Calculated properties

rev-vdW-DF2 gives CdSn3S4 (space group P4mm, #99) a lattice constant a of 7.045 Å, a lattice constant c of 3.993 Å, a density of 5.000 g/cm³, a mean distance to the nearest neighbour of 2.656 Å, a shortest distance from Cd to its first shell of neighbours of 2.582 Å and a longest distance from Cd to its first shell of neighbours of 2.582 Å. PET-OMat-S (machine-learned potential) predicts that Ti4Pt3NiGe4 (space group R3m, #160) ((0001) plane strained biaxially by -1.5%) has an energy relative to the unstrained cell of 6.631 meV/atom and a mean in-plane stress, positive in tension of -4.178 GPa. optB88-vdW gives Sn2S3Se (space group P3m1, #156) ((0001) plane strained biaxially by -1%) a volume of 24.4 Å³/atom. WC predicts that Y2In3AlN6 (space group Cm, #8) (remark: doubtful: it includes the strain energy of another functional's geometry) has an energy of formation of -0.86 eV/atom.